First-principles data

| formula | theory | result |
|---|---|---|
| VTc(110) [Pm-3m]/NbIr(110) [P4/mmm] | r²SCAN+rVV10 | interface separation energy 5.48 J m⁻²; shortest interatomic distance across the interface 2.44 Å; Φ(VTc) − Φ(NbIr) 0.18 eV |
| interface of GaAsSb (Sb fraction 0.4375) with InAlAs (In fraction 0.375) on a (001) InP substrate | HSE06 + spin-orbit coupling | conduction-band edge of In0.375Al0.625As above that of GaAs0.5625Sb0.4375 0.251 eV; valence-band edge of GaAs0.5625Sb0.4375 above that of In0.375Al0.625As 0.669 eV; computed band gap of GaAs0.5625Sb0.4375 0.690 eV; computed band gap of In0.375Al0.625As 1.611 eV |